B7N4P3 in Cm | PBEsol+D3 | mean electron mass 0.47 electron masses
Ga2Al3As3Sb2 in I-4m2 | GAM | mean electron mass 0.07 electron masses
Te2Se in R3m, sheet, 2L | HSE06+D3(BJ) | mean electron mass 0.10 electron masses
V2Se3SN6Cl4 in P1 | r2SCAN+D3(BJ) (remark: doubtful) | mean electron mass 3.14 electron masses
H2P2ZrO6 in P-3 | r2SCAN+D3(BJ) | mean electron mass 1.16 electron masses
TaV3Se10 in Pm | r2SCAN+D3(BJ) | mean electron mass 1.22 electron masses
TeAsCl in P6_3mc | r2SCAN+D3(BJ) | mean electron mass 0.21 electron masses
W2S2SeTe in Cm, sheet, 1L | rev-vdW-DF2 | mean electron mass 0.45 electron masses
BiInSb2Te6 in Pm | MGGAC | mean electron mass 0.24 electron masses
MgPbBr4 in P2/m | HISS | mean electron mass 0.57 electron masses
Zr2Pt2AlBi in I-42d | DFT-HSE06 | mean electron mass 0.66 electron masses
NaCuCd4In2S8 in Amm2 | DFT-PBEsol | mean electron mass 0.10 electron masses
HgVO3 in P-1 | HSE06+D3(BJ) | mean electron mass 1.33 electron masses
Bi2Se2ICl in Pmn2_1 | DFT-PBEsol | mean electron mass 0.29 electron masses
NaAgAl2Se4 in I-4 | DFT-HSE06 | mean electron mass 0.20 electron masses
ZnGa2Se3Te in C2 | DFT-PBEsol | mean electron mass 0.13 electron masses
Bi2Ge2O7 in C2/m | DFT-PBEsol | mean electron mass 0.53 electron masses
Cs2Cu2Cd2Se3S in Cm | vdW-DF2 | mean electron mass 0.28 electron masses
GeO in Imm2, sheet, 2 layers | rVV10 | mean electron mass 1.46 electron masses
Cs4Pb2Cl4IBr3 in Amm2 | DFT-r2SCAN | mean electron mass 0.34 electron masses
HfSeHBr in R3m, sheet, 2L | BEEF-vdW | mean electron mass 1.36 electron masses
Cd2Si2SbPAs2 in C2 | vdW-DF-C09 | mean electron mass 0.06 electron masses
In2AlGaSe4 in P1 | HLE16 | mean electron mass 0.26 electron masses
K2Pb2AsSb in P3m1 | DFT-PBEsol | mean electron mass 0.29 electron masses